DFT results

## (10-11) β-quartz-type beryllium fluoride surface, 13.3 Å thick film
PBE+D3(BJ) results
calculated lowest direct bandgap: 6.266 eV

## (110) tetragonal ScInN2 surface (P4/mmm), 4.5 Å thick film
PBE results
calculated lowest direct bandgap: 0.619 eV

## (0001) β-silicon nitride surface, 7.3 Å thick film
PBE results
calculated lowest direct bandgap: 1.947 eV
experiment: bulk Si3N4 (c (cubic), Fd-3m): band gap 4.8 eV

## wurtzite AlN (P63mc), (10-10) surface, 10.7 Å film
HSE06@PBE results
calculated lowest direct bandgap: 4.061 eV
experiment: bulk AlN (2H, P63mc): band gap 6.2 eV (300 K)